Crystal	System	Functional	Remark	Result
amorphous InGaZnO4 of low density (5.24 g/cm³)	In atom (bonded to 6 O; 3.88 Å from the defect) at interstitial H (charge +1; as a hydroxyl; nearest metals Zn at 2.5 Å, Zn at 2.6 Å, Zn at 2.6 Å, In at 2.7 Å and In at 3.2 Å)	HSE06 on r²SCAN geometries	such values missed their lab check, which had only other elements; a learned potential made the glass; includes a lasting rearrangement of the glass	C_Q(¹¹⁵In) 310 MHz
In-Ga-Zn oxide (amorphous, 4:1:1 metal atomic ratio)	In atom (bonded to 5 O; 3.80 Å from the defect) at an O vacancy holding one H (charge +1; as H on metal; the missing O was bonded to 1 In and 2 Ga; nearest metals Ga at 1.8 Å, In at 2.3 Å, Ga at 2.7 Å, In at 3.6 Å and In at 3.6 Å)	LAK on r²SCAN geometries	such values missed their lab check, which had only other elements; a learned potential made the glass	C_Q(¹¹⁵In) -152 MHz
In-Ga-Zn oxide (amorphous, 2:1:1 metal atomic ratio)	In atom (bonded to 5 O at 2.06 to 2.43 Å), no defects, quench #3	r²SCAN with semicore states	such values missed their lab check, which had only other elements; a learned potential made the glass	C_Q(¹¹⁵In) 259 MHz
In-Ga-Zn oxide (amorphous, 1:2:1 metal atomic ratio)	In atom (neighbours O at 2.07, 2.22, 2.25, 2.26 and 2.31 Å; H at 1.88 Å; nearest metal Ga at 2.97 Å; 1.88 Å from the defect) at an O vacancy holding one H (charge -1; as H on metal; the missing O was bonded to 2 In and 1 Ga; nearest metals Ga at 1.6 Å, In at 1.9 Å, In at 2.3 Å, In at 3.2 Å and Zn at 3.3 Å)	HSE06 on r²SCAN geometries	such values missed their lab check, which had only other elements; a learned potential made the glass; metals trap two of the electrons, and in HSE06 such forms are almost never as stable as charge +1	C_Q(¹¹⁵In) -196 MHz; quadrupole asymmetry parameter η 0.66
In-Ga-Zn oxide (amorphous, 1:3:2 metal atomic ratio)	In atom (bonded to 5 O; 3.00 Å from the defect) at interstitial H (charge -1; as a hydroxyl; nearest metals Ga at 2.4 Å, Zn at 2.6 Å, In at 3.0 Å, Ga at 3.1 Å and Zn at 3.3 Å)	HSE06 on r²SCAN geometries	such values missed their lab check, which had only other elements; a learned potential made the glass; metals trap two of the electrons, and in HSE06 such forms are almost never as stable as charge +1; includes a lasting rearrangement of the glass	C_Q(¹¹⁵In) -363 MHz
In-Ga-Zn oxide (amorphous, 3:1:2 metal atomic ratio)	In atom (bonded to 5 O; 3.70 Å from the defect) at an O vacancy holding one H (charge +1; as H on metal; the missing O was bonded to 1 In, 1 Ga and 2 Zn; nearest metals Zn at 2.0 Å, Zn at 2.0 Å, In at 2.5 Å, Ga at 2.9 Å and Ga at 3.2 Å)	HSE06 on r²SCAN geometries	such values missed their lab check, which had only other elements; a learned potential made the glass	C_Q(¹¹⁵In) 235 MHz
In-Ga-Zn oxide (amorphous, 5:1:3 metal atomic ratio)	In atom (bonded to 6 O; to 5 O without the defect; 2.60 Å from the defect) at an O vacancy (charge +2; the missing O was bonded to 3 In and 1 Ga; nearest metals In at 2.3 Å, In at 2.3 Å, Ga at 2.5 Å, In at 2.6 Å and In at 3.4 Å)	LAK on r²SCAN geometries	such values missed their lab check, which had only other elements; a learned potential made the glass	C_Q(¹¹⁵In) -235 MHz
In-Ga-Zn oxide (amorphous, 4:2:3 metal atomic ratio)	In atom (bonded to 5 O and 1 H; to 5 O without the defect; 2.14 Å from the defect) at interstitial H (charge -1; as H on metal; nearest metals Zn at 1.6 Å, In at 2.1 Å, In at 2.9 Å, In at 3.0 Å and In at 3.1 Å)	LAK on r²SCAN geometries	such values missed their lab check, which had only other elements; a learned potential made the glass; usually not the lowest form at this charge	C_Q(¹¹⁵In) -153 MHz
glassy In2O3	In atom (bonded to 5 O; 3.91 Å from the defect) at an O vacancy holding one H (charge +1; as H on metal; the missing O was bonded to 3 In; nearest metals In at 2.1 Å, In at 2.3 Å, In at 3.1 Å, In at 3.7 Å and In at 3.9 Å)	HSE06 on r²SCAN geometries	such values missed their lab check, which had only other elements; a learned potential made the glass; includes a lasting rearrangement of the glass	C_Q(¹¹⁵In) -237 MHz
amorphous ternary oxide containing indium and zinc in a mole ratio of 1 to 1	In atom (bonded to 6 O; 3.28 Å from the defect) at interstitial H (charge -1; as H on metal; nearest metals Zn at 1.7 Å, In at 1.9 Å, Zn at 2.5 Å, Zn at 3.2 Å and In at 3.3 Å)	HSE06 on r²SCAN geometries	such values missed their lab check, which had only other elements; a learned potential made the glass; usually not the lowest form at this charge	C_Q(¹¹⁵In) 156 MHz
amorphous In-Ga-Zn oxide (In:Ga:Zn = 1:1:2)	In atom (bonded to 6 O; 3.99 Å from the defect) at an O vacancy holding two H (charge +2; as one H on metal and a hydroxyl; the missing O was bonded to 2 In and 2 Zn; nearest metals Zn at 1.8 Å, In at 2.1 Å, In at 2.4 Å, Zn at 3.0 Å and Ga at 3.4 Å)	LAK on r²SCAN geometries	such values missed their lab check, which had only other elements; a learned potential made the glass	C_Q(¹¹⁵In) 310 MHz
amorphous ternary oxide containing indium and gallium in a mole ratio of 3 to 1	In atom (bonded to 6 O; 3.75 Å from the defect) at an O vacancy holding two H (charge 0; as two H on metals; the missing O was bonded to 2 In and 2 Ga; nearest metals Ga at 2.1 Å, In at 2.1 Å, Ga at 2.2 Å, In at 2.5 Å and Ga at 3.3 Å)	LAK on r²SCAN geometries	such values missed their lab check, which had only other elements; a learned potential made the glass	C_Q(¹¹⁵In) -246 MHz
In-Ga-Zn oxide (amorphous, 10:1:1 metal atomic ratio)	In atom (bonded to 4 O and 1 H; to 5 O without the defect; 2.15 Å from the defect) at an O vacancy holding one H (charge +1; as H on metal; the missing O was bonded to 2 In, 1 Ga and 1 Zn; nearest metals In at 2.1 Å, Zn at 2.2 Å, In at 2.2 Å, Ga at 2.4 Å and In at 3.6 Å)	HSE06 on r²SCAN geometries	such values missed their lab check, which had only other elements; a learned potential made the glass	C_Q(¹¹⁵In) 296 MHz
amorphous ternary oxide containing indium and zinc in a mole ratio of 1 to 2	In atom (bonded to 6 O at 2.09 to 2.54 Å), no defects, quench #2	LAK on r²SCAN geometries	such values missed their lab check, which had only other elements; a learned potential made the glass	C_Q(¹¹⁵In) -171 MHz
amorphous ternary oxide containing indium and gallium in a mole ratio of 1 to 1	In atom (bonded to 5 O; 3.91 Å from the defect) at an O vacancy (charge 0; the missing O was bonded to 4 In; nearest metals In at 1.7 Å, In at 2.1 Å, In at 2.5 Å, In at 2.6 Å and Ga at 3.8 Å)	HSE06 on r²SCAN geometries	such values missed their lab check, which had only other elements; a learned potential made the glass; includes a lasting rearrangement of the glass	C_Q(¹¹⁵In) -276 MHz
In-Ga-Zn oxide (amorphous, 2:3:1 metal atomic ratio)	In atom (bonded to 6 O; 3.26 Å from the defect) at interstitial H (charge -1; as a hydroxyl; nearest metals Ga at 2.5 Å, In at 2.5 Å, Ga at 2.6 Å, Ga at 3.0 Å and Ga at 3.0 Å)	r2SCAN	such values missed their lab check, which had only other elements; a learned potential made the glass; it may ionize in a larger cell; metals trap two of the electrons, and in HSE06 such forms are almost never as stable as charge +1	C_Q(¹¹⁵In) 164 MHz; quadrupole asymmetry parameter η 0.78